DFT results

crystal; space group; system; theory; remark; result
monoclinic SnSi4CGe4; Cm; +1.6% biaxial strain in the (001) plane; PET-MAD-S 1.6 (machine-learned potential); -; "E_strain 5.199 meV atom⁻¹; average in-plane stress (tensile positive) 2.599 GPa"
rhombohedral Mg2AsI; R3m; -3% uniaxial strain along [11-20]; GGA-PBEsol; -; "E_strain 3.376 meV atom⁻¹; stress along the uniaxial loading direction (positive for tension) -1.161 GPa"
Ga3AlO6; Cm; +3% uniaxial strain along [001]; GFN1-xTB (tight binding); -; "E_strain 3.092 meV atom⁻¹; stress along the uniaxial loading direction (positive for tension) 2.147 GPa"
gallium monoarsenide; -; -1% uniaxial strain along [111]; GGA-PBEsol; -; "E_strain 1.034 meV atom⁻¹; stress along the uniaxial loading direction (positive for tension) -1.336 GPa"
trigonal Se; P3221; -1.6% uniaxial strain along [11-20]; PBE+D4; -; "E_strain 0.539 meV atom⁻¹; stress along the uniaxial loading direction (positive for tension) -0.418 GPa"
hexagonal MoSiC2; P6_3mc; +2% uniaxial strain along [0001]; PET-OMat-S (machine-learned potential); -; "E_strain 4.447 meV atom⁻¹; stress along the uniaxial loading direction (positive for tension) 5.768 GPa"
gamma-titanium monoaluminide; -; +2% uniaxial strain along [100]; MACE-MPA-0 (machine-learned potential); -; "E_strain 3.169 meV atom⁻¹; stress along the uniaxial loading direction (positive for tension) 3.059 GPa"
rock salt sodium fluoride; -; +2% biaxial strain in the (001) plane; GGA-PBE; -; "E_strain 2.990 meV atom⁻¹; average in-plane stress (tensile positive) 1.777 GPa"
tetragonal Mn-Fe-Co compound Mn2FeCo; P4mm; -1.5% biaxial strain in the (110) plane; MEAM (force field); -; "E_strain 5.298 meV atom⁻¹; average in-plane stress (tensile positive) -4.929 GPa"
SiGe; P3m1; +3% biaxial strain in the (11-20) plane, other dimensions held; GFN1-xTB (tight binding); -; "E_strain 21.06 meV atom⁻¹; average in-plane stress (tensile positive) 4.410 GPa"
rhombohedral Ga3AlP3As; R3m; +1% biaxial strain in the (0001) plane; PET-OMAD-S+D3(BJ) (machine-learned potential); -; "E_strain 2.087 meV atom⁻¹; average in-plane stress (tensile positive) 1.658 GPa"
hcp copper; -; +1% uniaxial strain along [11-20]; MACE-MPA-0 (machine-learned potential); -; "E_strain 0.440 meV atom⁻¹; stress along the uniaxial loading direction (positive for tension) 1.141 GPa"
monoclinic CdHgSTe; P2; +1.5% biaxial strain in the (100) plane; PET-OMat-S (machine-learned potential); -; "E_strain 2.365 meV atom⁻¹; average in-plane stress (tensile positive) 0.872 GPa"
rhombohedral magnesium indium aluminum oxide MgInAlO4; R3m; +1% uniaxial strain along [1-100]; r²SCAN; -; "E_strain 0.638 meV atom⁻¹; stress along the uniaxial loading direction (positive for tension) 1.841 GPa"
hexagonal Mn-Pt compound Mn3Pt; P6_3/mmc; +1.5% uniaxial strain along [1-100]; LDA; -; "E_strain 3.201 meV atom⁻¹; stress along the uniaxial loading direction (positive for tension) 6.070 GPa"
MgCdSSe; R3m; +2.4% uniaxial strain along [0001]; PET-OMat-S (machine-learned potential); -; "E_strain 3.174 meV atom⁻¹; stress along the uniaxial loading direction (positive for tension) 1.597 GPa"
monoclinic GeSi2N4; P2_1/m; +1% uniaxial strain along [010]; PET-OMat-S (machine-learned potential); -; "E_strain 1.608 meV atom⁻¹; stress along the uniaxial loading direction (positive for tension) 4.352 GPa"
rhombohedral diantimony trisulfide; R-3m; -0.5% biaxial strain in the (0001) plane; r²SCAN+D3(BJ); doubtful: it includes the strain energy of another functional's geometry; E_strain 0.367 meV atom⁻¹
orthorhombic arsenic anhydride; Fdd2; +1.2% biaxial strain in the (100) plane; MACE-MPA-0 (machine-learned potential); -; "E_strain 0.569 meV atom⁻¹; average in-plane stress (tensile positive) 0.444 GPa"
orthorhombic Ru-Cu-Al compound RuCuAl2; Cmme; -1.2% uniaxial strain along [100]; MACE-MPA-0 (machine-learned potential); -; "E_strain 1.960 meV atom⁻¹; stress along the uniaxial loading direction (positive for tension) -3.949 GPa"
cubic gallium aluminum nitride Ga3AlN4; P-43m; +3% biaxial strain in the (110) plane, other dimensions held; GGA-PBE; -; "E_strain 27.85 meV atom⁻¹; average in-plane stress (tensile positive) 11.93 GPa"
tetragonal tantalum niobium sulfide TaNbS8; P422; +3.6% shear strain between [100] and [001]; PET-MAD-S 1.6 (machine-learned potential); -; "E_strain 3.398 meV atom⁻¹; tangential stress 1.584 GPa"
tetragonal perovskite barium metatitanate; -; +2.4% biaxial strain in the (110) plane; PET-OMAD-S (machine-learned potential); -; "E_strain 11.24 meV atom⁻¹; average in-plane stress (tensile positive) 5.621 GPa"
tetragonal zirconium niobium nitride ZrNbN2; P4/mmm; -3.6% biaxial strain in the (110) plane, other dimensions held; SevenNet-l3i5 (machine-learned potential); -; "E_strain 68.62 meV atom⁻¹; average in-plane stress (tensile positive) -29.48 GPa"
rhombohedral cadmium titanium tin oxide CdTi2SnO6; R3; +1.8% shear strain between [0001] and [11-20]; GGA-PBEsol; -; "E_strain 0.405 meV atom⁻¹; tangential stress 0.577 GPa"
tetragonal hafnium titanium vanadium nitride HfTiVN3; I4mm; +1% biaxial strain in the (001) plane; MACE-MPA-0 (machine-learned potential); -; "E_strain 3.203 meV atom⁻¹; average in-plane stress (tensile positive) 4.864 GPa"
Ru6PdNiSi4; Pm; -1.5% biaxial strain in the (001) plane; MACE-MPA-0 (machine-learned potential); -; "E_strain 5.666 meV atom⁻¹; average in-plane stress (tensile positive) -4.767 GPa"
P-aurous bromide; -; -1.6% biaxial strain in the (001) plane; PBE+D3(BJ); -; "E_strain 1.455 meV atom⁻¹; average in-plane stress (tensile positive) -0.537 GPa"
monoclinic zirconium titanium nitride Zr2TiN3; P2_1/m; -2% biaxial strain in the (010) plane; SevenNet-0 (machine-learned potential); -; "E_strain 11.90 meV atom⁻¹; average in-plane stress (tensile positive) -8.487 GPa"
tetragonal rubidium sodium bismuth chloride Rb2NaBiCl6; P4/mmm; +2% biaxial strain in the (001) plane; PET-OMAD-S+D3(BJ) (machine-learned potential); -; "E_strain 5.250 meV atom⁻¹; average in-plane stress (tensile positive) 1.278 GPa"
wurtzite boron nitride; -; +3% uniaxial strain along [0001], other dimensions held; non-SCC DFTB (tight binding); -; "E_strain 10.89 meV atom⁻¹; stress along the uniaxial loading direction (positive for tension) 17.03 GPa"
orthorhombic yttrium aluminum nitride YAl3N4; Cmmm; -1.5% biaxial strain in the (001) plane; GGA-PBE; -; "E_strain 7.495 meV atom⁻¹; average in-plane stress (tensile positive) -7.912 GPa"